crystal, symmetry, system, theory, remark, result, experiment
Pb2CGe, #160, "(11-20) slab, 4.9 Å thick", PBEsol, doubtful, mean density of states in a window of roughly ±0.2 eV centred on E_F 0.389 states/eV per atom, -
ZnTe, #216, "(110) slab, 13.1 Å thick", rSCAN, doubtful: it includes the strain energy of another functional's geometry, surface energy σ 0.31 J m⁻², "surface energy = 0.56 J/m² ((110) face, fracture energy, fracture experiments)"